orthorhombic Na4Au2SbAs (space group Amm2, orthorhombic) by DFT (PBE) → hole mass (harmonic mean over directions) 0.298 m_e